r2SCAN meta-GGA gives Sr3Mg7Sn4 (C2/m) an elastic constant C<sub>44</sub> of 35.4 GPa, an elastic constant C<sub>55</sub> of 22.7 GPa, an elastic constant C<sub>66</sub> of 32.2 GPa, an elastic constant C<sub>15</sub> of -2.1 GPa, an elastic constant C<sub>25</sub> of -0.3 GPa and an elastic constant C<sub>35</sub> of 0.7 GPa.

r2SCAN meta-GGA gives NiPt2Se4 (Fd-3m) a mean Bader atomic volume of nickel of 15.2 Å³, a mean Bader atomic volume of platinum of 17.5 Å³ and a mean Bader atomic volume of selenium of 21.8 Å³.

r2SCAN meta-GGA gives CuLi<sub>2</sub>H<sub>3</sub> (C2/c) an E_above_hull of 14 meV per atom, a cohesive energy of the solid of 2.64 eV per atom and a ρ of 2.55 g/cm3.

r2SCAN meta-GGA predicts that Eu2In (Pnma) (remark: metallic, and in good metals electrons carry most of the heat) has a ratio of bulk to shear moduli (K/G) of 1.91, a v<sub>l</sub> of 2.52 km s⁻¹, a shear wave velocity of 1.40 km s⁻¹, an average sound velocity of 1.56 km s⁻¹, a Θ<sub>D</sub> of 144 K and a κ<sub>min</sub> of 0.28 W/(m·K).

HSE06 hybrid DFT predicts that W2O2(PO4)(P2O7) (P21/c) has a maximum absolute site-projected moment within W spheres of 0.32 μ_B.

r2SCAN meta-GGA gives NiFeScP<sub>2</sub> (I-4m2) a nickel electric field gradient (V<sub>zz</sub>) of -0.28 ×10²¹ V/m², an EFG asymmetry (Ni) of 0.00, a Ni quadrupolar coupling magnitude of 1.11 MHz, a maximum nickel nuclear quadrupole resonance (NQR) frequency of 0.556 MHz, a phosphorus electric field gradient (V<sub>zz</sub>) of 4.49 ×10²¹ V/m² and an EFG asymmetry (P) of 0.44.

HSE06 hybrid DFT gives Na4Sc3PaTe8 (R-3m) a calculated bandgap energy of 0.0 eV.

r2SCAN meta-GGA gives Pt<sub>2</sub>Ir<sub>2</sub>Co<sub>3</sub> (C2/m) a net magnetic moment μ of 1.1 μB per atom.

r2SCAN meta-GGA gives InAc<sub>2</sub>NaS<sub>5</sub> (Cmc2<sub>1</sub>) a sodium electric field gradient (V<sub>zz</sub>) of 0.15 ×10²¹ V/m², an EFG asymmetry (Na) of 0.69, a Na quadrupolar coupling magnitude of 0.377 MHz, a maximum sodium nuclear quadrupole resonance (NQR) frequency of 0.203 MHz, an indium electric field gradient (V<sub>zz</sub>) of 6.47 ×10²¹ V/m² and an EFG asymmetry (In) of 0.12.

r²SCAN+rVV10 predicts that C<sub>12</sub>H<sub>11</sub>Br<sub>2</sub>HgN<sub>3</sub>O<sub>2</sub> (P-1) has a mean Bader atomic volume of mercury of 24.0 Å³, a mean Bader atomic volume of carbon of 9.3 Å³, a mean Bader atomic volume of oxygen of 16.2 Å³, a mean Bader atomic volume of nitrogen of 13.8 Å³, a mean Bader atomic volume of hydrogen of 6.2 Å³ and a mean Bader atomic volume of bromine of 38.0 Å³.

r²SCAN+rVV10 predicts that Pb<sub>3</sub>O<sub>6</sub>S (P2<sub>1</sub>/m) has a ∂E<sub>g</sub>/∂p of -32.2 meV/GPa, a calculated volumetric deformation potential of the energy gap of 1.39 eV, a calculated V(∂E<sub>g</sub>^dir/∂V) of 1.11 eV and an inverse volume compressibility of 43.1 GPa.

r²SCAN+rVV10 gives Sn<sub>2</sub>CaSe<sub>3</sub> (Immm) a CBM effective mass of 0.19 m_e.